DFT-r2SCAN run on amorphous phase of In-Ga-Zn-O with 10:1:1 cation stoichiometry, O atom (bonded to 3 In and 1 Zn; 3.95 Å from the defect) at an O vacancy (charge 0; the missing O was bonded to 2 In and 1 Zn; nearest metals In at 1.7 Å, In at 1.9 Å, Zn at 2.1 Å, In at 3.4 Å and In at 3.5 Å) (remark: not checked against measurements; a learned potential made the glass; it may ionize in a larger cell; with the core hole its sign may differ) finished: O 1s XPS binding energy shift (initial-state approximation) referenced to the mean of all O sites in the defect-free film = 0.37 eV, ΔEB(O 1s, initial state) with respect to the same site in the defect-free cell = 0.16 eV
DFT-r2SCAN run on amorphous Ga2O3, O atom (bonded to 3 Ga; 2.92 Å from the defect) at interstitial H (charge -1; as H on metal; nearest metals Ga at 1.5 Å, Ga at 2.3 Å, Ga at 3.0 Å, Ga at 3.4 Å and Ga at 3.5 Å) (remark: not checked against measurements; a learned potential made the glass; usually not the lowest form at this charge; includes a lasting rearrangement of the glass; without the cell's charged background, about 0.2 eV higher per unit of positive charge; with the core hole its sign may differ) finished: O 1s XPS binding energy shift (initial-state approximation) referenced to the mean of all O sites in the defect-free film = -0.17 eV, ΔEB(O 1s, initial state) with respect to the same site in the defect-free cell = -0.08 eV
DFT-r2SCAN run on amorphous In-Ga-Zn oxide (In:Ga:Zn = 1:2:1), O atom (bonded to 2 Ga and 1 Zn; 2.87 Å from the defect) at interstitial H (charge -1; as a hydroxyl; nearest metals Zn at 2.5 Å, Zn at 2.5 Å, Zn at 2.5 Å, Ga at 3.2 Å and Ga at 3.2 Å) (remark: not checked against measurements; a learned potential made the glass; metals trap two of the electrons, and in HSE06 such forms are almost never as stable as charge +1; includes a lasting rearrangement of the glass; without the cell's charged background, about 0.2 eV higher per unit of positive charge; with the core hole its sign may differ) finished: O 1s XPS binding energy shift (initial-state approximation) referenced to the mean of all O sites in the defect-free film = -0.14 eV, ΔEB(O 1s, initial state) with respect to the same site in the defect-free cell = -0.14 eV
DFT-r2SCAN run on amorphous phase of In-Ga-Zn-O with 5:1:6 cation stoichiometry, O atom (bonded to 2 In and 2 Zn; 3.26 Å from the defect) at an O vacancy holding two H (charge 0; as two H on metals; the missing O was bonded to 2 In and 1 Ga; nearest metals Ga at 1.8 Å, In at 2.1 Å, Zn at 3.0 Å, In at 3.2 Å and Zn at 3.4 Å) (remark: not checked against measurements; a learned potential made the glass; includes a lasting rearrangement of the glass; with the core hole its sign may differ) finished: O 1s XPS binding energy shift (initial-state approximation) referenced to the mean of all O sites in the defect-free film = -0.24 eV, ΔEB(O 1s, initial state) with respect to the same site in the defect-free cell = -0.27 eV
DFT-r2SCAN run on amorphous InGaZnO4, O atom (bonded to 2 In and 2 Zn; 3.10 Å from the defect) at interstitial H (charge -1; as H on metal; nearest metals Zn at 1.6 Å, Zn at 1.7 Å, Zn at 3.0 Å, Ga at 3.1 Å and Zn at 3.2 Å) (remark: not checked against measurements; a learned potential made the glass; usually not the lowest form at this charge; without the cell's charged background, about 0.2 eV higher per unit of positive charge; with the core hole its sign may differ) finished: O 1s XPS binding energy shift (initial-state approximation) referenced to the mean of all O sites in the defect-free film = -0.38 eV, ΔEB(O 1s, initial state) with respect to the same site in the defect-free cell = 0.00 eV
DFT-r2SCAN run on amorphous phase of In-Ga-Zn-O with 1:4:1 cation stoichiometry, O atom (bonded to 1 In and 2 Ga; 2.63 Å from the defect) at an O vacancy holding one H (charge -1; as H on metal; the missing O was bonded to 1 In and 2 Ga; nearest metals Ga at 1.7 Å, In at 1.8 Å, Ga at 2.3 Å, Ga at 3.2 Å and Ga at 3.3 Å) (remark: not checked against measurements; a learned potential made the glass; metals trap two of the electrons, and in HSE06 such forms are almost never as stable as charge +1; without the cell's charged background, about 0.2 eV higher per unit of positive charge; with the core hole its sign may differ) finished: O 1s XPS binding energy shift (initial-state approximation) referenced to the mean of all O sites in the defect-free film = 0.00 eV, ΔEB(O 1s, initial state) with respect to the same site in the defect-free cell = -0.20 eV
DFT-r2SCAN run on non-crystalline In-Zn oxide of metal composition In:Zn = 1:5, O atom (bonded to 1 In and 3 Zn; 2.71 Å from the defect) at interstitial H (charge -1; as H on metal; nearest metals Zn at 1.7 Å, Zn at 1.9 Å, In at 2.5 Å, Zn at 2.6 Å and Zn at 2.7 Å) (remark: not checked against measurements; a learned potential made the glass; usually not the lowest form at this charge; without the cell's charged background, about 0.2 eV higher per unit of positive charge; with the core hole its sign may differ) finished: O 1s XPS binding energy shift (initial-state approximation) referenced to the mean of all O sites in the defect-free film = 0.15 eV, ΔEB(O 1s, initial state) with respect to the same site in the defect-free cell = 0.01 eV
DFT-r2SCAN run on amorphous phase of In-Ga-Zn-O with 1:3:2 cation stoichiometry, O atom (bonded to 2 Ga and 1 Zn; 2.81 Å from the defect) at an O vacancy holding one H (charge -1; as H on metal; the missing O was bonded to 2 Ga and 1 Zn; nearest metals Zn at 1.2 Å, Ga at 1.8 Å, Ga at 2.2 Å, Zn at 3.1 Å and Zn at 3.6 Å) (remark: not checked against measurements; a learned potential made the glass; metals trap two of the electrons, and in HSE06 such forms are almost never as stable as charge +1; includes a lasting rearrangement of the glass; without the cell's charged background, about 0.2 eV higher per unit of positive charge; with the core hole its sign may differ) finished: O 1s XPS binding energy shift (initial-state approximation) referenced to the mean of all O sites in the defect-free film = -0.35 eV, ΔEB(O 1s, initial state) with respect to the same site in the defect-free cell = 0.20 eV
DFT-r2SCAN run on amorphous phase of In-Ga-Zn-O with 2:2:1 cation stoichiometry, O atom (neighbours Ga at 1.88 Å (which has 4 O), In at 2.09 Å (5 O), In at 2.18 Å (6 O)), no defects, quench #1 (remark: not checked against measurements; a learned potential made the glass) finished: O 1s XPS binding energy shift (initial-state approximation) referenced to the mean of all O sites in the defect-free film = 0.24 eV
DFT-r2SCAN run on amorphous phase of In-Ga-Zn-O with 1:1:2 cation stoichiometry, O atom (bonded to 2 In and 2 Zn; 3.56 Å from the defect) at interstitial H (charge -1; as H on metal; nearest metals Zn at 1.7 Å, In at 1.9 Å, Ga at 2.9 Å, Zn at 3.4 Å and Zn at 3.5 Å) (remark: not checked against measurements; a learned potential made the glass; usually not the lowest form at this charge; without the cell's charged background, about 0.2 eV higher per unit of positive charge; with the core hole its sign may differ) finished: O 1s XPS binding energy shift (initial-state approximation) referenced to the mean of all O sites in the defect-free film = 0.52 eV, ΔEB(O 1s, initial state) with respect to the same site in the defect-free cell = 0.02 eV
DFT-r2SCAN run on amorphous In-Ga-Zn oxide (In:Ga:Zn = 3:1:1), O atom (bonded to 2 In and 1 Zn; 3.71 Å from the defect) at an O vacancy holding one H (charge +1; as H on metal; the missing O was bonded to 2 In and 1 Zn; nearest metals In at 1.9 Å, In at 2.2 Å, Zn at 3.0 Å, Ga at 3.2 Å and In at 3.7 Å) (remark: not checked against measurements; a learned potential made the glass; includes a lasting rearrangement of the glass; without the cell's charged background, about 0.2 eV higher per unit of positive charge; with the core hole its sign may differ) finished: O 1s XPS binding energy shift (initial-state approximation) referenced to the mean of all O sites in the defect-free film = -0.32 eV, ΔEB(O 1s, initial state) with respect to the same site in the defect-free cell = 0.10 eV
DFT-r2SCAN run on non-crystalline Ga-Zn oxide of metal composition Ga:Zn = 2:1, O atom (bonded to 2 Ga and 1 Zn; 3.57 Å from the defect) at interstitial H (charge -1; as a hydroxyl; nearest metals Ga at 2.5 Å, Ga at 2.5 Å, Zn at 2.6 Å, Zn at 2.7 Å and Ga at 3.1 Å) (remark: not checked against measurements; a learned potential made the glass; metals trap two of the electrons, and in HSE06 such forms are almost never as stable as charge +1; includes a lasting rearrangement of the glass; without the cell's charged background, about 0.2 eV higher per unit of positive charge; with the core hole its sign may differ) finished: O 1s XPS binding energy shift (initial-state approximation) referenced to the mean of all O sites in the defect-free film = -0.01 eV, ΔEB(O 1s, initial state) with respect to the same site in the defect-free cell = 0.03 eV
DFT-r2SCAN run on amorphous phase of In-Ga-Zn-O with 2:1:1 cation stoichiometry, O atom (bonded to 3 In; 3.04 Å from the defect) at an O vacancy (charge 0; the missing O was bonded to 3 In; nearest metals In at 1.7 Å, In at 1.9 Å, In at 2.3 Å, In at 3.1 Å and Ga at 3.3 Å) (remark: not checked against measurements; a learned potential made the glass; with the core hole its sign may differ) finished: O 1s XPS binding energy shift (initial-state approximation) referenced to the mean of all O sites in the defect-free film = 0.23 eV, ΔEB(O 1s, initial state) with respect to the same site in the defect-free cell = 0.14 eV
DFT-r2SCAN run on amorphous phase of In-Ga-Zn-O with 3:2:1 cation stoichiometry, O atom (bonded to 2 In and 1 Zn; 2.92 Å from the defect) at an O vacancy holding one H (charge +1; as H on metal; the missing O was bonded to 3 In and 1 Ga; nearest metals Ga at 2.1 Å, In at 2.2 Å, In at 2.3 Å, In at 2.6 Å and Zn at 3.6 Å) (remark: not checked against measurements; a learned potential made the glass; without the cell's charged background, about 0.2 eV higher per unit of positive charge; with the core hole its sign may differ) finished: O 1s XPS binding energy shift (initial-state approximation) referenced to the mean of all O sites in the defect-free film = -0.04 eV, ΔEB(O 1s, initial state) with respect to the same site in the defect-free cell = 0.25 eV
DFT-r2SCAN run on amorphous In-Ga-Zn oxide (In:Ga:Zn = 1:1:4), O atom (bonded to 2 In and 1 Zn; 3.04 Å from the defect) at an O vacancy holding one H (charge -1; as H on metal; the missing O was bonded to 1 In and 2 Zn; nearest metals Zn at 1.9 Å, Zn at 1.9 Å, In at 2.5 Å, Zn at 3.0 Å and Ga at 3.1 Å) (remark: not checked against measurements; a learned potential made the glass; metals trap two of the electrons, and in HSE06 such forms are almost never as stable as charge +1; includes a lasting rearrangement of the glass; without the cell's charged background, about 0.2 eV higher per unit of positive charge; with the core hole its sign may differ) finished: O 1s XPS binding energy shift (initial-state approximation) referenced to the mean of all O sites in the defect-free film = -0.13 eV, ΔEB(O 1s, initial state) with respect to the same site in the defect-free cell = 0.13 eV
DFT-r2SCAN run on amorphous phase of In-Ga-Zn-O with 2:1:3 cation stoichiometry, O atom (bonded to 2 In and 2 Zn; to 2 In and 1 Zn without the defect; 3.13 Å from the defect) at an O vacancy holding one H (charge -1; as H on metal; the missing O was bonded to 2 In and 2 Zn; nearest metals Zn at 1.9 Å, In at 1.9 Å, Zn at 2.3 Å, In at 2.6 Å and Zn at 3.7 Å) (remark: not checked against measurements; a learned potential made the glass; it may ionize in a larger cell; metals trap two of the electrons, and in HSE06 such forms are almost never as stable as charge +1; without the cell's charged background, about 0.2 eV higher per unit of positive charge; with the core hole its sign may differ) finished: O 1s XPS binding energy shift (initial-state approximation) referenced to the mean of all O sites in the defect-free film = -0.25 eV, ΔEB(O 1s, initial state) with respect to the same site in the defect-free cell = -0.09 eV
DFT-r2SCAN run on non-crystalline In-Ga oxide of metal composition In:Ga = 1:5, O atom (bonded to 3 Ga; 2.63 Å from the defect) at interstitial H (charge +1; as a hydroxyl; nearest metals Ga at 2.4 Å, Ga at 2.6 Å, In at 2.7 Å, Ga at 2.9 Å and Ga at 3.6 Å) (remark: not checked against measurements; a learned potential made the glass; without the cell's charged background, about 0.2 eV higher per unit of positive charge; with the core hole its sign may differ) finished: O 1s XPS binding energy shift (initial-state approximation) referenced to the mean of all O sites in the defect-free film = -0.08 eV, ΔEB(O 1s, initial state) with respect to the same site in the defect-free cell = 0.11 eV
DFT-r2SCAN run on amorphous Ga-Zn oxide (Ga:Zn = 1:5), O atom (bonded to 1 Ga and 2 Zn; 3.53 Å from the defect) at an O vacancy (charge +2; the missing O was bonded to 1 Ga and 3 Zn; nearest metals Zn at 2.1 Å, Zn at 2.2 Å, Zn at 2.3 Å, Ga at 2.4 Å and Zn at 3.5 Å) (remark: not checked against measurements; a learned potential made the glass; includes a lasting rearrangement of the glass; without the cell's charged background, about 0.2 eV higher per unit of positive charge; with the core hole its sign may differ) finished: O 1s XPS binding energy shift (initial-state approximation) referenced to the mean of all O sites in the defect-free film = -0.39 eV, ΔEB(O 1s, initial state) with respect to the same site in the defect-free cell = 0.10 eV
DFT-r2SCAN run on amorphous phase of In-Ga-Zn-O with 4:2:3 cation stoichiometry, O atom (bonded to 1 In and 2 Ga; 3.87 Å from the defect) at interstitial H (charge -1; as a hydroxyl; nearest metals In at 2.3 Å, In at 2.5 Å, Zn at 2.5 Å, In at 2.6 Å and In at 2.8 Å) (remark: not checked against measurements; a learned potential made the glass; metals trap two of the electrons, and in HSE06 such forms are almost never as stable as charge +1; without the cell's charged background, about 0.2 eV higher per unit of positive charge; with the core hole its sign may differ) finished: O 1s XPS binding energy shift (initial-state approximation) referenced to the mean of all O sites in the defect-free film = 0.60 eV, ΔEB(O 1s, initial state) with respect to the same site in the defect-free cell = 0.14 eV
DFT-r2SCAN run on amorphous phase of In-Ga-Zn-O with 3:1:2 cation stoichiometry, O atom (bonded to 2 In and 2 Zn; 2.72 Å from the defect) at an O vacancy holding one H (charge -1; as H on metal; the missing O was bonded to 4 In; nearest metals In at 1.9 Å, In at 2.0 Å, In at 2.3 Å, In at 2.3 Å and Ga at 3.5 Å) (remark: not checked against measurements; a learned potential made the glass; metals trap two of the electrons, and in HSE06 such forms are almost never as stable as charge +1; without the cell's charged background, about 0.2 eV higher per unit of positive charge; with the core hole its sign may differ) finished: O 1s XPS binding energy shift (initial-state approximation) referenced to the mean of all O sites in the defect-free film = 0.28 eV, ΔEB(O 1s, initial state) with respect to the same site in the defect-free cell = -0.05 eV
DFT-r2SCAN run on non-crystalline In-Zn oxide of metal composition In:Zn = 1:3, O atom (neighbours Zn at 1.98 Å (which has 4 O), In at 2.12 Å (5 O), In at 2.13 Å (5 O), In at 2.31 Å (6 O)), no defects, quench #2 (remark: not checked against measurements; a learned potential made the glass) finished: O 1s XPS binding energy shift (initial-state approximation) referenced to the mean of all O sites in the defect-free film = -0.36 eV
DFT-r2SCAN run on amorphous phase of In-Ga-Zn-O with 1:3:6 cation stoichiometry, O atom (bonded to 1 In and 2 Zn; 2.22 Å from the defect) at interstitial H (charge +1; as a hydroxyl; nearest metals Zn at 2.5 Å, In at 2.5 Å, Zn at 2.8 Å, In at 2.8 Å and Zn at 2.8 Å) (remark: not checked against measurements; a learned potential made the glass; without the cell's charged background, about 0.2 eV higher per unit of positive charge; with the core hole its sign may differ) finished: O 1s XPS binding energy shift (initial-state approximation) referenced to the mean of all O sites in the defect-free film = -0.07 eV, ΔEB(O 1s, initial state) with respect to the same site in the defect-free cell = 0.26 eV
DFT-r2SCAN run on non-crystalline Ga-Zn oxide of metal composition Ga:Zn = 1:2, O atom (bonded to 2 Ga and 1 Zn; 3.50 Å from the defect) at interstitial H (charge -1; as a hydroxyl; nearest metals Zn at 2.4 Å, Ga at 2.4 Å, Zn at 2.4 Å, Zn at 2.7 Å and Zn at 2.7 Å) (remark: not checked against measurements; a learned potential made the glass; metals trap two of the electrons, and in HSE06 such forms are almost never as stable as charge +1; without the cell's charged background, about 0.2 eV higher per unit of positive charge; with the core hole its sign may differ) finished: O 1s XPS binding energy shift (initial-state approximation) referenced to the mean of all O sites in the defect-free film = 0.23 eV, ΔEB(O 1s, initial state) with respect to the same site in the defect-free cell = -0.05 eV
DFT-r2SCAN run on amorphous phase of In-Ga-Zn-O with 5:1:3 cation stoichiometry, O atom (bonded to 2 In and 2 Zn; to 3 In and 2 Zn without the defect; 3.06 Å from the defect) at an O vacancy (charge 0; the missing O was bonded to 2 In, 1 Ga and 1 Zn; nearest metals Ga at 1.7 Å, Zn at 1.7 Å, In at 2.5 Å, In at 3.0 Å and Ga at 3.5 Å) (remark: not checked against measurements; a learned potential made the glass; with the core hole its sign may differ) finished: O 1s XPS binding energy shift (initial-state approximation) referenced to the mean of all O sites in the defect-free film = 0.08 eV, ΔEB(O 1s, initial state) with respect to the same site in the defect-free cell = -0.24 eV